{"compound": "GaMo2B(11-20) slab", "space_group": "P63/mmc, hexagonal", "system": "4.6 Å slab", "method": "r2SCAN", "density of states N(E) averaged over approximately E_F ± 0.2 eV [states/eV per atom]": 0.710}
{"compound": "AlMg3Sr4", "space_group": "P4/mmm, tetragonal", "method": "r²SCAN+rVV10", "density of states N(E) averaged over approximately E_F ± 0.2 eV [states/eV per atom]": 0.746}
{"compound": "La6SbBi5", "space_group": "C2/m", "system": "(010) surface, 13.9 Å film", "method": "HSE06", "density of states N(E) averaged over approximately E_F ± 0.2 eV [states/eV per atom]": 0.144}
{"compound": "Pd5Pt2Fe2(100) slab", "space_group": "C2/m, monoclinic", "system": "8.2 Å slab", "method": "vdW-DF", "density of states N(E) averaged over approximately E_F ± 0.2 eV [states/eV per atom]": 1.017, "degree of spin polarisation around E_F [%]": -40.60, "highest spin magnetic moment among all atomic sites [μB]": 3.178}
{"compound": "chromium aluminum carbide(11-20) slab", "space_group": "R-3m, rhombohedral", "system": "5.6 Å slab", "method": "PBEsol", "density of states N(E) averaged over approximately E_F ± 0.2 eV [states/eV per atom]": 0.927, "degree of spin polarisation around E_F [%]": 29.54, "highest spin magnetic moment among all atomic sites [μB]": 1.965}
{"compound": "Ru2SmSi2", "space_group": "I4/mmm, tetragonal", "method": "PBEsol+SOC", "density of states N(E) averaged over approximately E_F ± 0.2 eV [states/eV per atom]": 2.120, "highest spin magnetic moment among all atomic sites [μB]": 5.297, "max. abs. orbital moment on a single atom [μB]": 1.951}
{"compound": "Au3Pt", "space_group": "P4/mmm, tetragonal", "method": "HSE06", "density of states N(E) averaged over approximately E_F ± 0.2 eV [states/eV per atom]": 0.287, "average electron speed at the Fermi level [10⁵ m/s]": 11.58}
{"compound": "Al2Rh3Mo", "space_group": "P4/mmm, tetragonal", "method": "HSE06", "density of states N(E) averaged over approximately E_F ± 0.2 eV [states/eV per atom]": 0.192}
{"compound": "SnNi2Tb2(100) slab", "space_group": "P4/mbm, tetragonal", "system": "7.2 Å slab", "method": "PBEsol+SOC", "density of states N(E) averaged over approximately E_F ± 0.2 eV [states/eV per atom]": 3.539, "highest spin magnetic moment among all atomic sites [μB]": 5.748, "max. abs. orbital moment on a single atom [μB]": 1.926}
{"compound": "NbTi2B4(010) slab", "space_group": "Immm, orthorhombic", "system": "8.1 Å slab", "method": "HSE12+SOC", "density of states N(E) averaged over approximately E_F ± 0.2 eV [states/eV per atom]": 0.219}
{"compound": "RhIrLaSb2(100) slab", "space_group": "P4/nmm, tetragonal", "system": "4.6 Å slab", "method": "r²SCAN+SOC", "density of states N(E) averaged over approximately E_F ± 0.2 eV [states/eV per atom]": 0.345}
{"compound": "hafnium disilicide(0001) slab", "space_group": "P6222, hexagonal", "system": "11.3 Å slab", "method": "MS-B86bl", "remark": "doubtful", "density of states N(E) averaged over approximately E_F ± 0.2 eV [states/eV per atom]": 0.387}